{"formula": "Ta2Nb2Mn", "sg": "I4/mmm, No. 139", "case": "(1 0 1) face, 12.4 Å film", "xc": "r2SCAN+rVV10", "WF [eV]": 3.55}